Calculated properties

We ran transition-state theory on optB88-vdW//r²SCAN+rVV10 (no better than guessing on published processes) on the initial uptake of (benzene)(1,3-cyclohexadiene)ruthenium after the inhibitor bis(dimethylamino)dimethylsilane (100 Pa; a full layer wherever it stays) on uncovered TiN(100) compared with amorphous SiO<sub>2</sub> having an OH density of 4.1 nm⁻² (precursor pressure of 10 Pa) (remark: r2SCAN+rVV10 missed its lab check on sticking probabilities; first steps on ideal surfaces, not a film's selectivity; one patch of a glass that a learned potential made; the limits are for a further step that takes 1 s or no time; the slab has a lower form; this approach missed its lab check on selectivity; uptake on SiO2 is rough; uptake on TiN(100) is rough) and found that its lower bound of log10 of the TiN(100)-to-SiO<sub>2</sub> uptake-rate ratio at 150 °C is 3.4, its lower bound of log10 of the TiN(100)-to-SiO<sub>2</sub> uptake-rate ratio at 250 °C is 2.6, its lower bound of log10 of the TiN(100)-to-SiO<sub>2</sub> uptake-rate ratio at 350 °C is 14.7, its upper bound of the log10 uptake-rate ratio of TiN(100) to SiO<sub>2</sub> at 150 °C is 8.4, its upper bound of the log10 uptake-rate ratio of TiN(100) to SiO<sub>2</sub> at 250 °C is 9.4 and its upper bound of the log10 uptake-rate ratio of TiN(100) to SiO<sub>2</sub> at 350 °C is 22.5.